Formula & Space group & Case & Functional & Remark & Result \\
\hline
InCl(100) surface & Cmcm & 4.3 Å thick film & r2SCAN & - & ionisation energy 5.8 eV \\
HfZrSe4 & - & neutral Hf vacancy in a sheet, 36-atom cell & PBEsol & doubtful: the moment doesn't fit the electron count, so bands are partly filled on this k-mesh & total magnetic moment per cell 1.5 Bohr magnetons; maximum atom-resolved spin moment 0.200 Bohr magnetons \\
SnMoS$_{4}$ & Cm & 2D form, 1L & PBE+D3(BJ) & - & computed band gap E$_{g}$ 0.0 eV \\
ordered Sn$_{0.75}$Ge$_{0.25}$O & P2$_{1}$ & 2D form, 2 ML & PBE0@PBE & - & computed direct band gap 3.366 eV \\
Zr5Bi3As & P63/mcm & neutral Zr vacancy (8-fold site), 36-atom cell & r2SCAN & - & near-Fermi-level density of states (DOS, window half-width ≈ 0.4 eV) 0.547 states/eV per atom \\
Ge$_{3}$STe$_{2}$(010) surface & Cm & 4.0 Å thick film & HSE06 & - & computed direct band gap 1.320 eV \\
Ta & Im$\bar{3}$m & tungsten on a lattice site (W$_{Ta}$), 1/32 substitution & PBEsol & - & lattice parameter a 3.278 Å; mean dopant-site bond length (CN = 8) 2.797 Å; volumetric strain based on volume per atom -0.403 % \\
ScCuS$_{2}$ & P3m1 & - & LAK & doubtful: it includes the strain energy of another functional's geometry & formation energy from the elements -1.5 eV/atom \\
ZnSnPAs(010) surface & Cc & 12.3 Å thick film & HSE03 & - & ionisation energy 5.3 eV \\
ordered InSb$_{0.75}$P$_{0.25}$ & P$\bar{4}$3m & - & LDA & doubtful & Hill-averaged shear modulus G$_{H}$ 19.26 GPa; Young's modulus (Voigt–Reuss–Hill average) 51.30 GPa; C$_{11}$ 69.08 GPa; C$_{12}$ 41.76 GPa; C$_{44}$ 24.24 GPa; maximum phonon frequency at Γ (simulation cell) 280.1 1/cm \\
WSiC$_{2}$ & P3m1 & substitutional nitrogen impurity at the carbon site (N$_{C}$) (next to 4 Si), 1/16 substitution & r2SCAN & - & lattice parameter a 3.087 Å; c-axis lattice parameter 11.14 Å; mean dopant-site bond length (CN = 4) 1.932 Å; volumetric strain based on volume per atom -0.796 % \\
ordered Sn$_{0.2}$Si$_{0.3}$Ge$_{0.5}$ & Cm & substitutional antimony impurity at the tin site (Sb$_{Sn}$) (site 2 of 2), 1/6 substitution & r2SCAN & doubtful: it includes the strain energy of another functional's geometry & ΔE$_{sub}$ 0.6 eV \\
FeCl$_{2}$ & R$\bar{3}$m & 2D form, 3 ML & rev-vdW-DF2 & - & work function φ 5.7 eV \\
ordered WGe$_{0.5}$Si$_{1.5}$(010) surface & Amm2 & 11.5 Å thick film & PET-OMat-S (machine-learned potential) & - & surface energy σ 1.8 J m⁻² \\
TaVC$_{2}$ & P4/mmm & - & PBE & - & lattice parameter a 3.079 Å; c-axis lattice parameter 4.330 Å; ρ 10.35 g/cc; nearest-neighbor distance averaged over all atoms 2.165 Å; shortest interatomic distance 2.165 Å \\
HfSeTe & - & substitutional niobium impurity at the hafnium site (Nb$_{Hf}$) in a sheet, dopant: Nb, 14.3% & PBE & doubtful & near-Fermi-level density of states (DOS, window half-width ≈ 0.4 eV) 0.348 states/eV per atom \\